Computed values

Within r²SCAN+rVV10, monoclinic K3PaV2Se6 (No. 12) is found to have a shortest V–Se bond length of 2.68 Å, a shortest Pa–Se bond length of 2.79 Å and a shortest K–Se bond length of 3.18 Å.

Within r²SCAN+rVV10, triclinic Rb2PuHCl6 (No. 2) is found to have a shortest H–Cl bond length of 1.55 Å, a shortest Pu–Cl bond length of 2.67 Å and a shortest Rb–Cl bond length of 3.23 Å.

cubic Ni3PtN (No. 221) was studied in DFT-r2SCAN, where its shortest Ni–N bond length equals 1.89 Å and its shortest Ni–Pt bond length equals 2.67 Å.

TiNbPd6 (P4/mmm) was studied in DFT-r2SCAN, where its minimum Pd–Pd interatomic distance equals 2.77 Å, its shortest Ti–Pd bond length equals 2.77 Å and its shortest Nb–Pd bond length equals 2.78 Å.

Within DFT-r2SCAN, tetragonal Ta3Nb4Mn (No. 123) is found to have a shortest Nb–Mn bond length of 2.77 Å and a shortest Ta–Nb bond length of 2.84 Å.

rhombohedral Na4Sc3NpS8 (No. 166) was studied in DFT-r2SCAN, where its shortest Sc–S bond length equals 2.62 Å, its shortest Np–S bond length equals 2.75 Å and its shortest Na–S bond length equals 2.80 Å.

Within DFT-r2SCAN, CaPd4In (F-43m) is found to have a minimum Pd–Pd interatomic distance of 2.66 Å, a shortest Pd–In bond length of 3.13 Å and a shortest Ca–Pd bond length of 3.14 Å.

Within DFT-r2SCAN, Ca4PtAg3 (Pm) is found to have a minimum Ag–Ag interatomic distance of 2.80 Å, a shortest Pt–Ag bond length of 2.85 Å, a shortest Ca–Pt bond length of 3.02 Å and a shortest Ca–Ag bond length of 3.04 Å.